DFT results

We ran transition-state theory on r²SCAN-D4//PBE0-D3(BJ) with Lindemann falloff on the gas-phase reaction CH3C(CH2)NC(CH3)NCCH2 → CH3C(CH2)NCCH2 + CH2CNH (remark: the same calculation in ωB97M-V missed its lab check on main-group rates) and found that its log10 of the rate constant in s⁻¹ (300 °C, in 100 Pa of N2) is -5.7.
We ran r²SCAN on r²SCAN+rVV10 geometries on the reaction Si-CH3 + CH3OH → Si-OCH3 + CH4 of one molecule with one Si-CH3 bond in organosilicate glass (SiCOH) with two methyl groups to three Si (modelled as Si27C18O45H54) (at one 1.85 Å bond picked as typical, with the attacked Si bonded to 3 O and 1 C, and the leaving C to 3 H and 1 Si at angles of 111°, 111° and 111° to the bond) (remark: barely checked against measurements; the glass is a bond-switching model; probably about 0.2 eV too low, to judge by coupled cluster on molecules) and found that its transition-state energy (relative to the free gas and the empty glass) is 2.11 eV and its activation barrier (from the molecule's lowest state beside the bond) is 2.25 eV.